Computed values

BEEF-vdW predicts that MnCoPt2Ni2 (P2/m) has a magnetic moment per atom of 1.2 μB/atom.
r²SCAN gives WCr (P4/nmm) a formation energy per atom of 0.2 eV per atom.
PET-OMat-S (machine-learned potential) gives a neutral Pb-site vacancy (V_Pb) in Pb2HgS2I2 (C2/m) (35 atoms per supercell, pure elements as reference) (remark: doubtful: it includes the strain energy of another functional's geometry) an E_f of 2.6 eV.
GGA-PBEsol predicts that B at the C position (B_C) (next to 6 Ta) in Zr2Ta2MoC5 (Cm) (1-in-15 replacement) has a substitutional energy of 0.0 eV.
r²SCAN predicts that GaAlSSe2 (Cc) has an average distance between Se and its 3 nearest neighbours of 2.442 Å.
PET-OMat-S (machine-learned potential) predicts that Ni4Cu3Zn (I4/mmm) has an elastic stiffness constant C44 of 123.4 GPa, a Poisson's ratio (Hill) of 0.372, a longitudinal wave velocity of the polycrystalline aggregate of 5.075 km s⁻¹, a vt (polycrystal) of 2.293 km s⁻¹ and an elastic-constant Debye temperature TD of 341.8 K.
GGA-PBEsol gives InBiO4 (Cmmm) (remark: without LO-TO splitting) an ω_max(Γ) of 653 cm^-1.
DFT-LDA predicts that TiSn3S4Te4 (C2/m) has a density of states N(E) averaged over approximately EF ± 0.4 eV of 0.417 states/eV per atom.
CAM-B3LYP+SOC predicts that a neutral Te-site vacancy (V_Te) (site 1 of 4) in Cd3ZnTe4 (Pmc21) (supercell of 32 atoms) has a calculated widest DOS gap near the Fermi level EF of 3.281 eV and a calculated electronic gap between occupied and empty levels of 3.281 eV.
HSE gives the (1 0 0) surface plane of Co3Ni8 (C2/m) (slab thickness = 11.3 Å) a calculated bandgap energy of 0.0 eV.
GGA-PBEsol gives the (1 1 0) surface plane of Pt4Ni5 (C2/m) (slab thickness = 13.3 Å) a surface energy γ of 2.6 J m⁻².
DFT-LDA gives a neutral Rb-on-K antisite in RbK2Bi (Fm-3m) (32-atom cell) a calculated electronic gap between occupied and empty levels of 0.130 eV and a calculated widest DOS gap near the Fermi level EF of 0.205 eV.
r²SCAN+SOC gives a neutral Ca-site vacancy (V_Ca) (site 2 of 3) in SrCa3Au4 (P4/mmm) (32 atoms per supercell, pure elements as reference) (remark: doubtful: it includes the strain energy of another functional's geometry) an E_f of 1.7 eV.
r²SCAN gives the (10-10) surface plane of Y3PdIn2Al3 (P-62m) (slab thickness = 18.5 Å) a surface energy γ of 1.2 J m⁻².
SevenNet-l3i5 (machine-learned potential) gives MnFe4PtNi4 (P4mm) (remark: doubtful: it relaxed to a cell whose proportions differ from the given one's by over 8%) a B0 of 251 GPa.
HSE12 gives the (0 0 1) surface plane of MgH2OCl2 (Pnma) (slab thickness = 16.9 Å) a calculated minimum direct band gap of 3.736 eV.